Simulation summary

unsupported (112) nanosheet comprising 8 cationic layers of t-HfO2 (P42/nmc), indexed on a 3.6 × 3.6 × 5.2 Å cell, with 1 × (O replaced by 2 Cl) on each face per 36 Å² cell; LDA on r2SCAN+rVV10 geometries (remark: not checked against measurements; it may have no barrier to the lower form; only metastable); γ_surf (mean of both faces, relative to the crystal and free HCl and H2O at 0 K): 0.70 J/m^2; energy with respect to the bulk monoclinic (P21/c) phase and isolated HCl and H2O molecules at 0 K: 313.4 meV per cation; ΔE per O → 2 Cl exchange vs. the bare slab (HCl in, H2O out, negative if favorable): -2.751 eV; vacuum-level difference ΔE_vac between the two sides (absolute value): 0.00 eV
amorphous InGaZnO_x (In/Ga/Zn molar ratio 2/1/2), In atom (neighbours O at 2.08, 2.09, 2.11, 2.28 and 2.31 Å; nearest metal Ga at 3.06 Å; 3.32 Å from the defect) at interstitial H (charge 0; as H on metal; nearest metals Zn at 1.7 Å, Zn at 2.8 Å, Ga at 2.9 Å, In at 3.2 Å and In at 3.3 Å); r2SCAN meta-GGA (remark: a learned potential made the glass; the structure isn't a minimum in HSE06; this method's Ga and In couplings were 30 to 70% too small in two measured radicals; the isotropic part lacks core polarization; this form is never the stable one in HSE06); isotropic ¹¹⁵In HFCC: -16.8 MHz; ¹¹⁵In A-tensor principal value (smallest by absolute value): -16.6 MHz; principal hyperfine parameter A_ii of ¹¹⁵In (second largest in magnitude): -16.8 MHz; ¹¹⁵In A-tensor principal value (largest by absolute value): -17.2 MHz
H_i in a-Ga-Zn-O (Ga:Zn = 2:1), charge -1, as a hydroxyl whose O is bonded to Ga at 1.99 Å, Ga at 2.01 Å, with the next O 2.19 Å from H; r2SCAN meta-GGA (remark: a learned potential made the glass; this method's wavenumbers just missed their lab check); O-H stretching mode frequency (harmonic): 3719 cm⁻¹; O-H bond length: 0.966 Å; net Bader charge of H: 0.57 e
Si–O bond cleavage in Si(OH)3-OTi(OH)3 (titanium silicate cluster model) by HF with H3O⁺ in aqueous solution, 3 further explicit waters, etchant at 1 mol/L, its parts already together, associative path; PBE0-D3(BJ)/SMD//B3LYP-D4 (remark: this method missed its lab check; includes the metal's uptake of water; the metal may hold too few waters; forms with a further bridge, which can be much lower, were left out); ΔG of the reactant complex vs. separated reactants (25 °C): -0.2 kJ/mol; Gibbs free energy of the first transition state (Si-F bond formation) relative to the separated reactants at 25 °C: 41.6 kJ/mol; ΔG for forming the first intermediate, an adduct, from the separate reactants at 25 °C: 13.9 kJ/mol; relative free energy of the second transition structure (H transfer) at 25 °C, with the sum of the isolated reactants set to zero: 15.3 kJ/mol; G(INT2, adduct) − G(separated reactants) at 25 °C: 8.2 kJ/mol; ΔG(separated reactants → H-transfer TS3) at 25 °C: 37.6 kJ/mol
surface reaction CHNH_ads → HCN_ads + H_ads on NiSi(111), Ni/Si termination; harmonic transition-state theory on rev-vdW-DF2 (remark: this method missed its lab check on barriers); 200 °C forward rate constant, log10(k/s⁻¹): 0.3; 300 °C forward rate constant, log10(k/s⁻¹): 2.7; 400 °C forward rate constant, log10(k/s⁻¹): 4.4; log₁₀(k_−1/s⁻¹), reverse step, per site with θ = 1 for each reacting adsorbate, T = 300 °C: -0.4
LuNi2Ge2 (I4/mmm); HSE06 hybrid DFT (remark: not checked against measurements); resistivity–mean free path product for transport along a, constant-λ approximation: 12.4 ×10⁻¹⁶ Ω m²; product of bulk resistivity and electron mean free path for current along c, with constant mean free path: 8.00 ×10⁻¹⁶ Ω m²; (ρ₀λ)_avg, average over transport directions, constant mean free path: 10.5 ×10⁻¹⁶ Ω m²
B at the coincidence interface of Rh(111) with N-terminated TiN(111), most stable site, one solute atom per 1.00 nm², matched at 16:13 surface cells, rotated by 13.9°, TiN strained by -0.4% and -0.4%; r2SCAN meta-GGA (remark: an idealized interface, with no sites tried inside the TiN); smallest B-Rh spacing around the B solute: 2.03 Å; Bader charge of the B solute: 0.33 e; Voronoi volume of the B solute: 8.4 Å3
gaseous SnBrI, name: bromoiodotin; binary-encounter-Bethe (BEB) theory on Hartree-Fock orbitals with an ωB97M-V threshold (remark: not checked against measurements); 10 eV total electron ionisation (EI) cross-section: 0.201 Å²; 12 eV total electron ionisation (EI) cross-section: 1.47 Å²; 15 eV total electron ionisation (EI) cross-section: 4.25 Å²; 20 eV total electron ionisation (EI) cross-section: 7.86 Å²; 30 eV total electron ionisation (EI) cross-section: 11.7 Å²; 50 eV total electron ionisation (EI) cross-section: 13.6 Å²
B2 PdAl; RPBE (remark: not checked against measurements); ballistic conductance per unit area across the (001) plane: 0.890 ×10¹⁵ S/m²; ballistic conductance per unit area across the (110) plane: 0.903 ×10¹⁵ S/m²; ballistic conductance per unit area across the (111) plane: 0.935 ×10¹⁵ S/m²; average Sharvin conductance per unit area over all plane orientations: 0.906 ×10¹⁵ S/m²
the gas-phase reaction AlH(CH3)Cl → Al(CH3) + HCl; ωB97M-V//PBE0-D3(BJ) in PySCF (remark: this method missed its lab check on main-group barriers); enthalpy of activation at 298 K for a single step: 298.1 kJ/mol
polar o-ZrO2 co-doped on the cation sublattice with Gd (3.12%) and Nb (3.12%), stress-free, one quasi-random Zr30GdNbO64 cell; r2SCAN meta-GGA; average clamped static dielectric constant: 26.6; static dielectric constant along the long a axis at fixed strain: 22.3; ε_22^S (static): 28.8; clamped static relative permittivity along the polar axis c: 28.6
Pca2_1 HfO2:(Gd,Si) with 6.25% Gd and 3.12% Si on the cation sublattice and 1.56% charge-compensating V_O on the O sublattice, stress-free, one quasi-random Hf29Gd2SiO63 cell, single domain, axis 1 the long one and 3 along the polarization as counted from fluorite; DFT (PBEsol) (remark: not checked against measurements); elastic constant C11: 337 GPa; elastic constant C22: 363 GPa; elastic constant C33: 371 GPa; elastic constant C23: 125 GPa; elastic constant C13: 115 GPa; elastic constant C12: 133 GPa
gaseous P(OEt), name: ethoxophosphorus; ωB97M-V//ωB97X-D3(BJ); P 3p weight in the hole orbital created by vertical ionization: 79 %; O 2p weight in the hole orbital created by vertical ionization: 18 %; root-mean-square radius of the orbital emptied on vertical ionisation: 1.5 Å
2×1-reconstructed Si(100) with each dimer atom terminated by one H, reaction Si-H* + Hf(NEtMe)4 → Si-Hf(NEtMe)3* + HNEtMe (ligand exchange on a hydrogen-ended surface), 1.18 nm² cell; HSE06-D3(BJ)//r2SCAN+rVV10 (remark: not checked against measurements; a lower path may exist; crowded by its periodic images); forward reaction barrier from the adsorbed state: 0.57 eV; TS energy vs. separated reactants: -0.41 eV; reverse activation energy from the adsorbed products: 0.24 eV
α-cristobalite SiO2(101) surface with 4.9 single silanols/nm², etch step (*O)3Si(NH2) + HF(g) → (*O)2SiF(NH2) + *OH (HF breaking the Si-O back bond), 1.63 nm² cell; transition-state theory on rev-vdW-DF2//r2SCAN+rVV10 (remark: r2SCAN+rVV10 missed its lab check on barriers; a higher saddle may lie on the way); decadic logarithm of the barrier-crossing frequency per vacant site in s⁻¹ from the gas at 1 Torr and 250 °C: -3.9; decadic logarithm of the barrier-crossing frequency per vacant site in s⁻¹ from the gas at 1 Torr and 600 °C: -1.5; log10 of the rate constant in s⁻¹ for reaction from the adsorbed state at 25 °C: -11.0; log10 of the rate constant in s⁻¹ for reaction from the adsorbed state at 250 °C: -0.9; log10 of the rate constant in s⁻¹ for reaction from the adsorbed state at 600 °C: 4.5
TaN (P-6m2), free-standing 0.51 nm thick (10-10) film, 4 atomic layers, unlike faces with the top one Ta-terminated, 300 K, current along [0001]; PBEsol on rescaled r2SCAN geometries (remark: not checked against measurements; a lower magnetic state may have been missed); ballistic electrical conductance per unit width with a rigid -0.2 eV shift of the Fermi level: 6.97 G₀/nm; ballistic electrical conductance per unit width with a rigid -0.1 eV shift of the Fermi level: 5.35 G₀/nm; ballistic electrical conductance per unit width with a rigid +0.1 eV shift of the Fermi level: 4.49 G₀/nm; ballistic electrical conductance per unit width with a rigid +0.2 eV shift of the Fermi level: 4.64 G₀/nm
Ga-Zn-O in the amorphous phase (Ga:Zn at. ratio 1:2), Zn atom (neighbours O at 1.92, 2.05, 2.10 and 2.12 Å; nearest metal Ga at 2.76 Å; 2.42 Å from the defect) at an O vacancy (charge +2; the missing O was bonded to 2 Ga and 2 Zn; nearest metals Ga at 2.1 Å, Zn at 2.4 Å, Zn at 2.8 Å, Ga at 3.0 Å and Zn at 3.4 Å); LAK ΔSCF on r2SCAN geometries (remark: not checked against measurements; a learned potential made the glass; includes a lasting rearrangement of the glass; without the cell's charged background, about 0.2 eV higher per unit of positive charge); core-electron binding energy shift ΔCEBE of Zn 2p from the Zn mean in the defect-free film: 0.56 eV
monoclinic ZrO2 (P21/c), C on O's site next to Ge on Zr's site, charge +2, on the O site with 3 Zr at 2.05 to 2.16 Å, atom: O with 1 C at 1.28 Å and 2 Zr at 2.21 to 2.46 Å, 1.3 Å from the defect; r2SCAN ΔSCF (remark: such values missed their lab check); O 1s core-level shift relative to the same site in the perfect crystal: 3.05 eV; O 1s core-level binding energy shift relative to the average over O sites in the perfect crystal: 2.83 eV; O 1s initial-state CLS vs. the equivalent site in defect-free bulk: 2.57 eV; final-state contribution to the O 1s core-level shift relative to the same site in the perfect crystal: 0.48 eV
gas-phase reaction ZrCl3(acac) → ZrCl2(acac) + Cl, acac: acetylacetonato; a collision-limit estimate on PBE0-D3(BJ) (remark: not checked against measurements); log10 of an upper bound on the high-pressure rate constant in s⁻¹ at 200 °C: -27.4; log10 of an upper bound on the high-pressure rate constant in s⁻¹ at 300 °C: -19.7; log10 of an upper bound on the high-pressure rate constant in s⁻¹ at 400 °C: -14.4
zinc-blende ZnSe (F-43m), Ru on Zn's site; HSE06 hybrid DFT; highest stable charge state: 2 e; lowest stable charge state: -1 e
V + Ga system (two neutral atoms in free space), lowest electronic state found, head-on collision, by centre-of-mass energy; scalar-relativistic ωB97M-V (remark: not checked against measurements); r_min at 1000 eV: 0.528 Å; r_min at 3000 eV: 0.3696 Å
V_O+H complex in a-InGaO with In:Ga = 2:1; HSE06 hybrid DFT (remark: a learned potential made the glass; not checked against measurements; the RPA puts such levels lower in energy; leaves out sites that trap nothing; some of its traps are shallow in r2SCAN, and may ionise in a larger cell); standard deviation of the ε(+1/-1) transition level across defect sites: 0.25 eV; site-to-site variation (standard deviation) of the +1/-1 level, after any energetically favourable hop at each charge: 0.26 eV
amorphous Ga-Zn oxide (Ga:Zn = 1:1), Zn atom (neighbours O at 1.96, 1.96 and 1.99 Å; nearest metal Zn at 2.95 Å; 1.91 Å from the defect) with the most spin in its sphere at an O vacancy (charge +1; the missing O was bonded to 2 Ga and 1 Zn; nearest metals Zn at 1.9 Å, Ga at 2.1 Å, Ga at 2.3 Å, Ga at 3.2 Å and Zn at 3.2 Å); r2SCAN meta-GGA (remark: not checked against measurements; a learned potential made the glass; it may ionize in a larger cell; the isotropic part lacks core polarization; this form is never the stable one in HSE06); contact hyperfine coupling to the Zn-67 nucleus: 437 MHz; ⁶⁷Zn hyperfine principal value (smallest in magnitude): 428 MHz; principal ⁶⁷Zn hyperfine coupling constant of intermediate magnitude: 428 MHz; ⁶⁷Zn hyperfine principal value (largest in magnitude): 455 MHz
the gas-phase dissociative electron attachment e⁻ + GeMe(NH2)2 → Ge(NH2)2 + CH3⁻; CCSD(T)//ωB97X-D3(BJ) (remark: not checked against measurements); thermochemical threshold at 0 K: 0.95 eV
gas-phase dissociative ionization e⁻ + BMe(AsH3) → B(AsH3)⁺ + CH3 + 2 e⁻; r2SCAN-D4//ωB97X-D3(BJ) (remark: not checked against measurements; a ground state's spin is unsure); thermochemical threshold at 0 K: 10.49 eV
Si(001)-(2×1):H with non-rebonded SB steps, reaction H* + H* → H2(g) (recombinative desorption) at two neighbouring atoms of a step's edge (Si-H and Ge-H), 4.73 nm² cell; r2SCAN+rVV10 (remark: this method missed its lab check on barriers; a spin crossing wasn't calculated; a state with two lone dangling bonds may have a lower, spin-polarized form); reaction barrier: 2.21 eV; reverse activation energy from the adsorbed products: 0.01 eV
beta-Ga2O3 (C2/m), Al_Ga-V_Ga complex, charge -1, spin 1, on the Ga site with 4 O at a mean 1.84 Å and the Ga site with 4 O at a mean 1.84 Å, about C2h symmetry, nucleus: Ga with 4 O at 1.82 to 1.88 Å, 3.23 Å from the atom with the most spin, mean of 4 alike; PBEsol on HSE06 geometries (remark: the isotropic part lacks core polarization); isotropic hyperfine parameter a(⁶⁹Ga): -2.35 MHz; dipolar hyperfine coupling T(⁶⁹Ga) (A∥ = A_iso + 2T): 0.19 MHz
amorphous InGaZnO_x (In/Ga/Zn molar ratio 2/1/1), O atom (bonded to 2 Ga and 1 Zn; 3.96 Å from the defect) at an O vacancy (charge +2; the missing O was bonded to 4 In; nearest metals In at 2.1 Å, In at 2.2 Å, In at 2.6 Å, In at 2.9 Å and In at 3.5 Å); r2SCAN meta-GGA (remark: not checked against measurements; a learned potential made the glass; without the cell's charged background, about 0.2 eV higher per unit of positive charge; with the core hole its sign may differ); initial-state chemical shift of the O 1s binding energy from its mean in the defect-free film: -0.49 eV; ΔE_B(O 1s, initial state) with respect to the same site in the defect-free cell: 0.13 eV
In-Ga-O in the amorphous phase (In:Ga at. ratio 3:1), O atom (bonded to 4 In; 3.44 Å from the defect) at an O vacancy (charge +2; the missing O was bonded to 3 In; nearest metals In at 2.3 Å, In at 2.5 Å, In at 2.6 Å, In at 2.6 Å and Ga at 3.5 Å); r2SCAN meta-GGA (remark: such values missed their lab check; a learned potential made the glass); nuclear quadrupole coupling constant C_Q of ¹⁷O: 1.96 MHz; asymmetry parameter of the nuclear quadrupole interaction: 0.83
Kr + In system (two neutral atoms in free space), lowest electronic state found, head-on collision, by centre-of-mass energy; scalar-relativistic PBE0 (remark: not checked against measurements); r_min at 1 eV: 2.506 Å; r_min at 3 eV: 2.179 Å; r_min at 10 eV: 1.822 Å; r_min at 30 eV: 1.507 Å; r_min at 100 eV: 1.181 Å; r_min at 300 eV: 0.923 Å
gaseous ZnMe(OiPr), name: isopropoxo(methyl)zinc; r2SCAN-D4//ωB97X-D3(BJ) (remark: not checked against measurements; the ion is at best metastable); adiabatic electron affinity: -0.10 eV; vertical detachment energy (VDE) of the anion: 1.06 eV
Si2H6 on (010)-oriented ScSi with a mixed Sc/Si terminating layer (crystal axes chosen so that c < a < b); detailed balance with unit sticking on RPBE//rev-vdW-DF2 (remark: the same calculation in rev-vdW-DF2 missed its lab check on binding energies); desorption rate constant at 200 °C, log10(k/s⁻¹): 7.0; desorption rate constant at 300 °C, log10(k/s⁻¹): 8.8; desorption rate constant at 400 °C, log10(k/s⁻¹): 10.1